Calculated properties

At the LAK with a full core hole on r²SCAN geometries level, an O atom (neighbours Ga at 1.93 Å (which has 4 O), Ga at 1.97 Å (4 O), Zn at 2.05 Å (4 O), Ga at 2.08 Å (4 O); 2.69 Å from the defect) at an O vacancy (charge +2; the missing O was bonded to 2 Ga and 2 Zn; nearest metals Ga at 2.1 Å, Zn at 2.4 Å, Zn at 2.8 Å, Ga at 3.0 Å and Zn at 3.4 Å) in amorphous gallium zinc oxide with an atomic Ga:Zn ratio of 1:2 (remark: such values missed their lab check; a learned potential made the glass; includes a lasting rearrangement of the glass) shows a shift in the O K-edge absorption threshold with respect to the same atom without the defect of -0.26 eV and an O K-edge NEXAFS centroid shift referenced to the same atom without the defect of -0.31 eV.
At the RPBE//r²SCAN+rVV10 level, the etch step (*O)3SiF + Cl2(g) → (*O)2SiClF + *OCl (Cl2 breaking the Si-O back bond) on α-quartz SiO$_2$(10$\bar{1}$0) with 7.6 vicinal silanols per nm² (1.31 nm² cell) (remark: not checked against measurements; the reference surface relaxed to a lower form) shows a pre-reaction adsorption energy (negative = favorable) of 0.07 eV, an energy of reaction (infinitely separated reactants to product) of 3.44 eV and a reaction energy E$_{rxn}$ of product formation at the best site located, referenced to infinitely separated reactants of 2.63 eV.
According to r²SCAN, Y diffusion by exchange with a vacancy in MoN (molybdenum mononitride) (Pnma) (on Mo's site, paired with a vacancy of Mo, axes b < c < a) (remark: a structure wasn't relaxed in its final electronic state) has a net atomic charge of Y from Bader analysis, lowest-energy state of 1.90 e, a m_Y, lowest-energy state of 0 μB, a defect relaxation volume in the ground state of 2.8 Å³, a shortest Y–N interatomic distance in the most stable configuration of 2.21 Å and a shortest Y–Mo interatomic distance in the most stable configuration of 2.84 Å.
At the r²SCAN level, an In atom (bonded to 5 O; 3.89 Å from the defect) at interstitial H (charge -1; as H on metal; nearest metals In at 1.9 Å, In at 2.0 Å, Zn at 2.9 Å, In at 3.1 Å and In at 3.1 Å) in amorphous indium zinc oxide with an atomic In:Zn ratio of 2:1 (remark: such values missed their lab check, which had only other elements; a learned potential made the glass; usually not the lowest form at this charge) shows a ¹¹⁵In C_Q of 240 MHz and a η$_Q$ of 0.49.
At the HSE06 (partly with r²SCAN force constants) + T-matrix and Boltzmann transport level, Mn on In's site in bixbyite In2O3 (Ia-3) (C2-symmetric In site, charge +1, 3 unpaired electrons, no free-carrier scattering, 1e20 defects/cm³) (remark: the same calculation in r2SCAN missed its lab check on dopants that give free carriers; the defect's scattering is probably a little low; leaves out scattering by the defect's spin or reorientation) shows a lattice thermal conductivity κ$_L$ at 300 K including only the force-constant perturbation of the defect of 12.0 W/m-K.
According to r²SCAN+rVV10, an isolated Ti adatom on Nb(110) (remark: this method missed its lab check on barriers; functionals disagree on its spin) has a lowest hopping diffusion barrier of 0.125 eV.
At the HSE level, a near-interface V_O–H complex for Al-doped HfO$_2$/SiO$_2$ on Si(001) (0.5 Å into the amorphous SiO2 from interface 2, the first interface of SiO2 with HfO2) (remark: one site in one model; this method missed its lab check) shows an isotropic hyperfine coupling constant A$_{iso}$ of the 29Si nucleus with the most spin density, charge state 0 of -1212.8 MHz.
At the r²SCAN with half a core hole level, an O atom (neighbours Ga at 1.83 Å (which has 4 O), Ga at 1.85 Å (4 O), Ga at 1.86 Å (5 O); 2.79 Å from the defect) at an O vacancy (charge +2; the missing O was bonded to 2 Ga; nearest metals Ga at 2.5 Å, Ga at 2.9 Å, Ga at 3.2 Å, Ga at 3.4 Å and Ga at 3.6 Å) in amorphous Ga2O3 (1 eV broadening, energy scale calibrated to ZnO's measured peak) (remark: such values missed their lab check; a learned potential made the glass; includes a lasting rearrangement of the glass) shows an O K-edge onset energy (σ = 0.25 Mb) of 533.62 eV, an intensity-weighted mean energy of the O K-edge absorption (528–548 eV) of 539.53 eV, a location of the 1st of 3 maxima in the O K-edge absorption cross-section of 535.7 eV, an energy of the 2nd of 3 peaks in the O K-edge XANES of 537.5 eV and an O K-edge XANES peak position (peak 3 of 3) of 541.3 eV.
At the PBEsol ΔSCF on r²SCAN+rVV10 geometries level, a surface Ta atom (bonded to 10 Ta, and to 2 C and Hf of the adsorbate; 0.1 Å above the adsorbate-free surface's top heavy atom) beside intact adsorbed HfCp(NMe2)3 on bare Ta(110) slab (coverage 0.81 per nm²) (remark: its lab check passed, but had no case like this; partly dissociated, with a bond stretched by over 18%) shows a binding energy of the Ta 4f7/2 photoemission line (zero at the Fermi level, calibrated using one measured line) of 21.98 eV and a Ta 4f7/2 chemical shift referenced to the substrate's own Ta 4f7/2 line of 0.41 eV.
According to r²SCAN+rVV10, the band of the skeletal bend at Si bonded to C, two O and Si (mixed with the motion of the slab's own bonds; the 3rd highest in wavenumber of 3 such; one mode per cell) at the reacting site after the step Si-H* + SiPh(OMe)3 → Si-SiPh(OMe)2* + MeOH on H-terminated Si(100)-(2×1) (one H per dimer atom) (1.2 nm² cell) (remark: the product may have lower forms; less sure, as it couples to atoms that were held) has a ν̃_harm of 310 cm-1 and a ν̃_harm with H replaced by ²H of 298 cm-1.
At the DD-PBE0 on HSE06 geometries level, F$_{\mathrm{O}}$–N$_{\mathrm{O}}$ in ordered Hf$_{0.5}$Zr$_{0.5}$O$_2$ (Pc) (polar orthorhombic phase, Hf and Zr in alternate (001) planes, charge -1, spin 1/2, on the O site with 1 Hf and 2 Zr at a mean 2.11 Å and the O site with 2 Hf and 2 Zr at a mean 2.19 Å, about C1 symmetry, nucleus: N with 2 Zr at 2.09 to 2.21 Å and 2 Hf at 2.11 to 2.17 Å, part of the defect, 4.65 Å from the atom with the most spin) shows an isotropic ¹⁴N hfcc of -0.03 MHz, a nitrogen-14 anisotropic hyperfine parameter (A∥ − a)/2 of 0.03 MHz, a quadrupolar coupling constant C$_Q$ for nitrogen-14 of 0.66 MHz and a spin density integrated over the atom's Voronoi cell of 0.000 electrons.
At the PBEsol on r²SCAN geometries level, Os diffusion by exchange with a vacancy in Ni$_2$Al$_3$ (P$\bar{3}$m1) (on Ni's site, paired with a vacancy of Ni) (remark: the same calculation in r2SCAN missed its lab check) shows a diffusion activation energy at constant vacancy concentration of 2.81 eV.
According to r²SCAN, F on O's site in amorphous InGaZnO4 (cooled at 3 K/ps) (at an O site originally bonded to Ga at 1.85 Å, Zn at 1.96 Å, In at 2.16 Å, In at 2.38 Å) (remark: a learned potential made the glass; not checked against measurements; one site in one model) has a Fermi level, counted upwards from the conduction band minimum, at which the ion takes two electrons and parts into a neutral O vacancy and a distant ion (charge +1) of 0.48 eV.
According to HSE06//r²SCAN+rVV10, 4H-SiC(11$\bar{2}$0) with 3.7 Br per nm² adsorbed onto the initially bare surface (1.07 nm² cell) (remark: r2SCAN+rVV10 missed its lab check on level shifts) has a change in vacuum level on surface modification, aligned to the potential in the slab interior of 0.42 eV.
At the rev-vdW-DF2 level, CH$_3$OH(a) → CH$_3$O(a) + H(a) on Rh(111) precovered with 1.3 hexafluoroacetylacetonato ligands/nm² (1.57 nm² cell, hfac: hexafluoroacetylacetonate) (remark: this method missed its lab check on clean surfaces' barriers; the barrier may be too high, as the path starts above the reactants' lowest state) shows a transition-state energy relative to the adsorbed reactant of 1.28 eV and a reverse activation barrier from the separately adsorbed products of 1.13 eV.
According to r²SCAN, Ge at the Cu/TaN coincidence phase boundary, (111) plane of Cu against the Ta-terminated (0001) plane of WC-type TaN (most stable site, one solute atom per 0.66 nm², matched at 4:3 surface cells, rotated by 30°, TaN strained by -0.6% and -0.6%) (remark: an idealized interface, with no sites tried inside the TaN) has a distance from the Ge solute to the nearest Cu atom of 2.37 Å, a distance from the Ge solute to the nearest Ta atom of 2.81 Å, a Bader charge on the Ge solute atom of -0.35 e and a Voronoi cell volume of the Ge solute of 12.5 Å³.
At the r²SCAN+rVV10 level, a free-standing HfO$_2$ slab (parent phase: non-polar orthorhombic Pbcn, orientation: (100), cation layers: 6) (indexed on a 4.9 × 5.7 × 5.2 Å cell, at -3% biaxial strain, bare) (remark: the same calculation in HSE06 missed its lab check; it may have no barrier to the lower form; only metastable; the k-mesh can miss a band edge) shows an ionisation energy I from bulk E$_v$ at the face with higher E$_{vac}$ of 8.29 eV and an ionisation energy from the bulk band edge (face with the lower vacuum level) of 8.06 eV.
According to PBEsol on HSE06 geometries, S$_{\mathrm{C}}$–Si$_{\mathrm{C}}$ in cubic diamond (carbon) (charge -1, spin 1/2, about Cs symmetry, nucleus: C with 3 C at 1.45 to 1.53 Å and 1 S at 1.72 Å, 2.98 Å from the atom with the most spin, mean of 2 alike) has an A$_{iso}$(¹³C) of 2.05 MHz, a dipolar ¹³C hyperfine coupling constant T (A∥ = a$_{iso}$ + 2T) of 1.81 MHz and a spin density integrated over the atom's Voronoi cell of 0.019 electrons.
At the PBEsol ΔSCF on r²SCAN+rVV10 geometries level, an N atom (in N2; bonded to N) of reacted N2O (split into N2 (on Cu) and O (on Cu)) on bare Cu(100) slab (coverage 0.99 per nm²) (remark: not checked against measurements; other products may be lower) shows a core-level N 1s binding-energy shift (relative to N bonded to N and O in gaseous N2O, after adding the adsorbate-free surface's work function) of -8.10 eV.
According to r²SCAN, InAlP$_2$ (P-4m2) with a substitutional C concentration of 6.8×10²⁰/cm³ (6.25% of Al lattice sites) (ordered alloy, periodic array of neutral dopants, at the undoped r2SCAN lattice, site symmetry m, no spin-orbit coupling) (remark: not checked against measurements; another form is close in energy, and other methods may prefer it) has a theoretical centroid of the lowest minority-spin in-gap impurity band above the VBM of 1.39 eV, a theoretical lower band edge of the lowest impurity band in the minority-spin channel inside the gap, above the valence-band top of 1.28 eV, a theoretical lowest minority-spin in-gap IB top above the VBM of 1.45 eV, an electron filling of the lowest-energy minority-spin impurity band in the bandgap of 0.0 %, a localisation on the C atom of the lowest minority-spin in-gap impurity band of 31 % and a projected weight on the carbon dopant's neighbours of the lowest minority-spin impurity band in the band gap of 17 %.
At the PBE0-D3(BJ)/SMD//B3LYP-D4 level, the aqueous cleavage of the Si-C bond of Si(OH)2F-CH2SiH3 (a cluster model of SiC or SiCO) by water (helped by ethylenediamine) (3 further explicit waters, etchant at 1 mol/L, associative path) (remark: this method missed its lab check) shows an overall free-energy barrier ΔG‡ (25 °C, largest climb from the reactants or any earlier minimum) of 119.3 kJ mol⁻¹ and a log10 of the reaction rate per bond in 1/s from the Eyring equation at 25 °C with 1 M etchant of -8.1.
At the BEEF-vdW on rev-vdW-DF2 geometries level, an ordered monolayer of the carboxylic acid C7H5F9O2 (R-COOH → RCOO* + H*, R = 1H,1H,2H,2H-perfluorohexyl, H* on a surface anion) on adsorbate-free α-Al$_2$O$_3$(0001) (remark: not checked against measurements; a small difference, which magnifies errors; at one density or more, includes a rearrangement of the surface) shows a differential reaction energy per molecule from 2.56 to 3.41 molecules/nm² (negative = favorable) of -2.9 eV.
At the DD-PBE0 on HSE06 geometries level, Zn on Al's site next to Zn on Al's site in wurtzite AlN (P63mc) (charge +1, spin 3/2, about Cs symmetry, nucleus: N with 2 Al at 1.86 to 1.92 Å and 2 Zn at 1.99 Å, 3.27 Å from the atom with the most spin) shows an isotropic ¹⁴N hfcc of 4.70 MHz, a nitrogen-14 anisotropic hyperfine parameter (A∥ − a)/2 of 7.21 MHz, a quadrupolar coupling constant C$_Q$ for nitrogen-14 of 4.21 MHz and a spin density integrated over the atom's Voronoi cell of 0.538 electrons.
At the optB88-vdW//rev-vdW-DF2 level, CH3OH adsorbed on Mo(321) precovered with 1.8 acac per nm² (1.67 nm² cell, acac: acetylacetonate) (remark: the same calculation in rev-vdW-DF2 missed its lab check on clean surfaces; the layer has a lower arrangement that the search missed; the clean surface's cell may differ in width) shows a ΔE$_{ads}$ relative to the clean surface (positive = weaker adsorption) of -0.07 eV.
According to HSE06 ΔSCF on r²SCAN geometries, an In atom (neighbours O at 2.07, 2.08, 2.10, 2.13 and 2.23 Å; nearest metal Zn at 3.05 Å; 2.74 Å from the defect) at interstitial H (charge +1; as a hydroxyl; nearest metals In at 2.6 Å, Ga at 2.7 Å, In at 2.7 Å, In at 2.9 Å and In at 3.0 Å) in amorphous indium gallium zinc oxide with an atomic ratio of In:Ga:Zn = 3:1:1 (remark: not checked against measurements; a learned potential made the glass; without the cell's charged background, about 0.2 eV higher per unit of positive charge) has an E$_B$(In 3d) − ⟨E$_B$(In 3d, defect-free film)⟩ of 0.53 eV.
At the RPBE//rev-vdW-DF2 level, Ru(acac)2(CO)2 adsorbed on Al-terminated RuAl(100) precovered with 14.9 Al per nm² (1.61 nm² cell, acac: acetylacetonate) (remark: the same calculation in rev-vdW-DF2 missed its lab check on clean surfaces; the program warned about an electronic state; an adsorbed state may be short-lived; the layer is metastable; the clean surface was searched harder than the layer; it binds differently on the clean surface) shows a ΔE$_{ads}$ relative to the clean surface (positive = weaker adsorption) of 2.71 eV.
At the HSE06-D3(BJ)//r²SCAN+rVV10 level, the etch step CH3Cl(g) → CH3 (on 1 Ge) + Cl (on 1 Si) (CH3Cl breaking its C-Cl bond) on unpassivated Si$_{0.5}$Ge$_{0.5}$(100), p(2×2) buckled-dimer reconstruction (1.22 nm² cell) (remark: not checked against measurements; one random arrangement of the alloy) shows a reaction barrier measured from the adsorbed initial state of 0.32 eV, a ΔE$_{TS}$ vs. isolated reactants of -0.34 eV, an E$_a$ (reverse) of 2.44 eV and an overall barrier height (largest energy of any state relative to any preceding state) of 0.32 eV.
According to LAK on r²SCAN geometries, an O atom (bonded to 1 In and 2 Ga at 1.84 to 2.15 Å) in amorphous indium gallium zinc oxide with an atomic ratio of In:Ga:Zn = 2:3:1 (defect-free, quenched sample 5) (remark: such values missed their lab check; a learned potential made the glass) has a ¹⁷O NMR quadrupolar coupling parameter C_Q of 4.64 MHz.
According to r²SCAN+rVV10, 2H-phase WS$_2$ (P63/mmc) with 2.08% C-for-S substitution (dopant concentration 7.7×10²⁰ cm⁻³) (bulk layered crystal, periodic array of neutral dopants, at the undoped r2SCAN+rVV10 lattice) (remark: not checked against measurements) has an average linear lattice expansion if the cell were free to relax of -0.086 %, a relative c-axis expansion expected on cell optimization of -0.290 %, a strain ⊥ c expected on cell optimisation of 0.015 %, a relative change in lattice parameter per unit dopant concentration of -1.13 Å³ and a theoretical band gap change due to dopant-induced lattice strain alone of -0.015 eV.
According to rev-vdW-DF2 + harmonic transition-state theory, H in-diffusion at Co/Si-terminated CoSi$_2$(110) (the most weakly bound atom of an adsorbed layer of 9.9 H atoms/nm² (8 per cell), with the others left on the surface, from its most stable site up to 2.15 Å deep to that 2.15 to 4.3 Å deep, no tunneling) (remark: not checked against measurements) has a log₁₀(k/s⁻¹) at 200 °C of 10.0, a log₁₀(k/s⁻¹) at 300 °C of 10.6 and a log₁₀(k/s⁻¹) at 400 °C of 10.9.
At the r²SCAN+rVV10 level, O$_2$ on a fluorinated bixbyite Y$_2$O$_3$(111) slab with 9.3 surface F per nm² (coverage 0.52 per nm², intact) (remark: one of several forms of this termination) shows a min. d(O–Y), adsorbate O to surface Y of 2.78 Å and a largest change in O-O bond length on adsorption of 0.000 Å.
According to CCSD(T)//ωB97X-D3(BJ), the gas-phase dissociative electron attachment e⁻ + ReOF5 → ReOF4⁻ + F (remark: not checked against measurements; some of this molecule's thresholds have a large triples correction) has a 0 K thermochemical threshold energy of -0.12 eV.